First-principles data

| formula | space group | system | functional | result | experiment |
|---|---|---|---|---|---|
| V2OF5 | C2 | - | r2SCAN+U | mass per unit volume 2.63 g/cm³; formation energy with respect to competing phases 22 meV per atom | - |
| CoNi$_5$In$_2$ | #38 | - | r2SCAN | atomic volume 13 Å^3/atom | - |
| LiMn$_2$N$_2$ | #139 | - | r2SCAN | net magnetic moment μ 0.0 Bohr magnetons per atom | - |
| KLaS$_4$ | #122 | - | r2SCAN | ΔH$_f$ -1.4 eV atom⁻¹ | - |
| Pb$_2$ScSbO$_6$ | #146 | - | r2SCAN+rVV10 | ΔH$_f$ -2.1 eV atom⁻¹ | - |
| orthorhombic AuTe2Br | Cmcm | - | r2SCAN+D4 | mass per unit volume 7.15 g/cm³; formation energy with respect to competing phases 106 meV per atom | - |
| Mg5Ir2Pt | I41/amd | compare: mixture | RPBE | volume calculated with the RPBE functional 16.75 Å^3/atom; ΔE$_f$ (RPBE) -0.417 eV atom⁻¹ | - |
| YBS3 | P21/c | - | HSE06 | calculated minimum direct energy gap 2.99 eV | - |
| LiOsMoO$_6$ | #113 | - | r2SCAN | maximum magnetic moment on an individual atom 1.07 Bohr magnetons; saturation magnetic polarisation J$_s$ 0.00 T; min(E$_{non}$-FM) − E$_{FM}$ -161 meV per magnetic atom | - |
| Ca$_2$VBr$_3$Cl$_3$ | #10 | - | PBE | net magnetic moment μ 0.3 Bohr magnetons per atom | - |
| KNa$_5$O$_3$ | #12 | - | PBE | rigidity modulus 17.3 GPa; Young's modulus 42 GPa | - |
| hexagonal diamond Si | P63/mmc | - | r2SCAN | mass per unit volume 2.31 g/cm³; formation energy with respect to competing phases 13 meV per atom; E$_{coh}$ per atom 4.65 eV atom⁻¹ | Si (diamond structure, Fd-3m): cohesive energy 4.63 eV per atom; Si (phase not stated): density 2.33 g/cm³ (77 K) |
| KCoIO$_6$ | #15 | - | r2SCAN+U | atomic volume 14 Å^3/atom | - |
| Cs2In3Br9 | P321 | - | r2SCAN+rVV10 | net magnetic moment μ 0.0 Bohr magnetons per atom | - |
| Si$_5$P$_4$ | #82 | - | r2SCAN | atomic volume 20 Å^3/atom | - |
| Na$_2$CdS$_2$ | #12 | - | r2SCAN | ΔH$_f$ -1.0 eV atom⁻¹ | - |